DFT results

When CoNiCu₃ in #42 (Fmm2 ordering) is calculated with r2SCAN, the density of states within about 0.4 eV of the Fermi level is 0.579 states/eV per atom, the spin polarisation near the Fermi level is -49.89 %, the largest spin moment on one atom is 1.969 μB and the energy relative to the I4mm order is 0.281 meV/atom.
We ran PET-MAD-S 1.6 (machine-learned potential) on In₃AlP₂Sb₂ in #38 and found that its volume is 29 Å³/atom.
We ran r2SCAN on wurtzite BP (strained +6.75% in shear between [11̄00] and [112̄0]) and found that its computed band gap is 0.4 eV. Measurements on unstrained BP (F-43m) find a band gap of 2.02 eV.
We ran PBEsol on MgHgZn₂Te₄ in #38 and found that its hole mass (harmonic mean over directions) is 0.118 m_e.